{"compound": "monoclinic HfO₂", "system": "barium at the hafnium position paired with tantalum at the hafnium position, ground-state structure at each charge state q", "method": "DD-r2SCAN", "remark": "the spin is unsure; the pair may not be bound; the supercell may bias an open shell's anisotropy; not checked against measurements", "∂E^f/∂ε_biax, (001) plane, tensile ε > 0, q = -3, E_F = VBM [meV/%]": -488, "strain sensitivity of the charged-state formation energy at the VBM, q = -3, uniaxial tensile stress along [100], signed per unit tensile strain [meV/%]": -261}